First-principles data

Compound & Space group & Functional & Hole mass (harmonic mean over directions) [m_e] \\
\hline
BeHgS2 & R3m & r²SCAN & 0.408 \\